First-principles data

- V2WI12 (vanadium tungsten iodide) in C2/m: r2SCAN+U+rVV10 net moment 0.27 μB per atom
- BaCuCo2F8 (barium copper cobalt fluoride) in P-1: r2SCAN+U net moment 0.00 μB per atom